Computed values

VO (space group No. 189) by MN15-L => net moment 0.5 μB per atom
SrPdSi3 (space group I4mm) by mBEEF => energy of formation -0.5 eV per atom
ordered Sr₀.₅Ca₀.₅SnO₃ (space group No. 26), fixed SrCaPb₂O₆ cell by DFT-r2SCAN => static permittivity 26
TiTa₃Zr₂N₆ (space group No. 155) by DFT-r2SCAN => density of states within about 0.4 eV of the Fermi level 0.385 states/eV per atom
Mg₃Au₂In (space group No. 123) by DFT (LDA) (remark: without LO-TO splitting) => top optical phonon 279 cm⁻¹
Rb₂ZrClI₄Br (space group No. 107) by PET-MAD-S 1.6 (machine-learned potential) => energy of formation -1.8 eV per atom
ordered K₀.₅Rb₀.₅O (space group No. 44) by MS-PBEl => energy of formation -1.0 eV per atom
BaPdGe₃ (space group No. 107), at 1 GPa by MACE-MPA-0 (machine-learned potential) => volume 22 Å³ per atom
Zr₃Ta₂Al (space group No. 65) by DFT-PBEsol => theoretical band gap 0.0 eV
SrZn2CdGa (space group I4mm) by DFT-r2SCAN => volume 22 Å³ per atom
SrPdF6 (space group Fm-3m), +3% biaxial strain in the (001) plane, other dimensions held by mBEEF => theoretical smallest direct gap 2.837 eV
Ti₆ZnAs₂ (space group No. 189) by DFT-r2SCAN => resistivity at 300 K 59 μΩ cm
BaCuSn (space group No. 187) by DFT-HSE06 => elastic Debye temperature 159.9 K
BaCu₂As₂ (space group No. 129) by DFT (LDA) => volume 19 Å³ per atom
Ti2NbAl5 (space group Pmmm) by r²SCAN+rVV10 => density of states within about 0.2 eV of the Fermi level 0.395 states/eV per atom
ordered Sc₀.₂Al₀.₈N (space group No. 119) by DFT (LDA) (remark: doubtful: it includes the strain energy of another functional's geometry) => energy of formation -1.9 eV per atom